- Mn diffusion in fcc Cu (bulk): r2SCAN meta-GGA (remark: this method missed its lab check) migration barrier of the pair of substitutional Mn and a vacancy on Cu sites 0.76 eV
- Mn diffusion along the coincidence interface of Cu(111) with β-Si3N4(0001), matched at 9:1 surface cells, rotated by 0°, Si3N4 strained by -0.3% and -0.3%: r2SCAN meta-GGA (remark: this method missed its lab check; an idealized interface) migration barrier of the pair of substitutional Mn and a vacancy on Cu sites (along [-101]) 1.00 eV, migration barrier of the pair of substitutional Mn and a vacancy on Cu sites (along [1-21]) 1.00 eV, migration barrier of the Mn interstitial or interstitialcy (along [-101]) 1.89 eV, migration barrier of the Mn interstitial or interstitialcy (along [1-21]) 1.89 eV